DFT results

With ωB97M-V//ωB97X-D3(BJ), we obtain for gaseous InF(OH)2 (name: fluorodihydroxoindium) (remark: not checked against measurements) a first vertical ionization energy of 11.82 eV, a first adiabatic ionization energy of 10.68 eV, a vertical electron affinity (VEA) of 0.60 eV, an electron affinity E(optimized neutral) − E(optimized anion) of 1.64 eV and a vertical detachment energy of the anion of 2.83 eV.

With rev-vdW-DF2, we obtain for the Si-terminated HfSi(210) slab (bulk axes b < c < a) with adsorbed cyclic CH2CH2CHCHCH a minimum adsorbate–surface C–Hf distance of 2.39 Å, a minimum adsorbate–surface H–Hf distance of 2.31 Å, a minimum adsorbate–surface C–Si distance of 1.95 Å and a r_max(C–C), adsorbate-internal bonds of 1.55 Å.

Calculations on a Pca2_1 Hf0.5Zr0.5O2 (100) slab in vacuum (2 cation layers) (polar axis c, Hf and Zr in alternate planes, with 2 × (O replaced by 2 F) on each face per 26 Å² cell) with r2SCAN+rVV10 (remark: not checked against measurements) yield a polar displacement at the film centre normalised to bulk, projected on the bulk polarisation direction of 103 %, a magnitude of the in-plane cation off-centering relative to the anions at the slab center of 0.296 Å and a mid-slab polar offset of cations from anions in the direction of the positive surface of 0.005 Å.

With ωB97M-V/SMD//B3LYP-D4 with no outer waters, we obtain for the aqueous conversion of [Hf(C4H3O6)(OH)3(H2O)]²⁻ (distorted octahedral, singlet, ligand bound by 1 alcohol O and 1 carboxyl O, protonated at alcohol O) to [Hf(C4H3O6)(OH)3]²⁻ (octahedral, singlet, ligand bound by 1 alcohol O and 2 carboxyl O, protonated at alcohol O) (balanced by liquid water; ligand, in any protonation state: L-tartrate) (remark: not checked against measurements) a change in standard Gibbs free energy at 25 °C of -18.8 kJ/mol.

Calculations on an isolated pair of neutral Ru and Os atoms (lowest electronic state found) with scalar-relativistic r2SCAN yield an energy separation of the two lowest-lying electronic configurations found at an internuclear distance of 1.6 Å of 0.19 eV, an energy separation of the two lowest-lying electronic configurations found at an internuclear distance of 1.8 Å of 0.20 eV and an energy separation of the two lowest-lying electronic configurations found at an internuclear distance of 2 Å of 0.06 eV.

Calculations on Ni at a substitutional site in Cu (copper) [Fm-3m, no. 225] with PBEsol on r2SCAN geometries (remark: not checked against measurements) yield a dissolution energy of Ni, referenced to bulk Ni of -0.03 eV.

Calculations on gaseous BH(OSiMe3) (name: hydrido(trimethylsiloxo)boron) with ωB97M-V//ωB97X-D3(BJ) (remark: not checked against measurements) yield a first adiabatic ionization energy of 5.49 eV.

Calculations on an O atom (bonded to 2 Ga and 1 Zn; 3.15 Å from the defect) at an O vacancy holding one H (charge -1; as H on metal; the missing O was bonded to 1 In and 3 Zn; nearest metals In at 1.6 Å, In at 1.8 Å, Zn at 2.0 Å, Zn at 3.6 Å and In at 3.9 Å) in amorphous phase of InGaZnO4 (270 K/ps quench) with DFT (r2SCAN) (remark: such values missed their lab check; a learned potential made the glass; metals trap two of the electrons, and in HSE06 such forms are almost never as stable as charge +1; includes a lasting rearrangement of the glass) yield a ¹⁷O C_Q of 5.60 MHz and a ηQ of 0.63.